First-principles data

learned potential, on a structure that it relaxed and DFT didn't gives the (001) surface of Pd4Pt3Cu4 in C2/m a CO adsorption energy E_ads by machine-learned force field (MLFF-optimised geometry, not re-optimised with DFT) of -1.56 eV.